{"formula": "Na3Sr2CaIn3O9", "sg": "C2", "case": "interstitial H", "xc": "the study of a defect in HSE06 (with r²SCAN's lattice and size correction)", "HSE06 formation energy of H_i⁺ at the VBM (H2 gas reference) [eV]": -1.78}